Calculated properties

Formula, Case, Theory, Remark, Hf(attacked)–O(leaving) distance [Å], Distance from the molecule-derived Cl to the attacked Hf site [Å], Separation between the incoming molecule's Cl and the transferred H [Å], Distance between the leaving O and the transferred H [Å]
amorphous Hf2Si2O5N2, "reaction Hf-O + HCl → Hf-Cl + H-O of one molecule with one Hf-O bond, at one 1.96 Å bond picked for a low product, with the attacked Hf bonded to 6 O, and the leaving O to 2 Hf at an angle of 147° to the bond, in the product", r2SCAN+rVV10, a learned potential made the glass; other bonds change too; the molecule splits at another bond first; the attacked bond doesn't fully break, 2.16, 2.60, 4.37, 1.02